Calculated properties

We ran hybrid DFT (HSE06) on Zr₂VN₂ [C2/m] and found that its calculated bandgap energy is 0.00 eV. We ran B1WC on Cu₂MgTiSTe₃ [Cm] and found that its calculated bandgap energy is 1.30 eV. We ran hybrid DFT (HSE06) on the (11-20) surface of Hf6CN2 [P-31m] (8.3 Å film) and found that its calculated bandgap energy is 0.00 eV. When a (112̄0)-oriented Zr₄SnC₂Se surface [P6̄m2] (6.8 Å thick film) is calculated with HSE03, the calculated bandgap energy is 0.00 eV.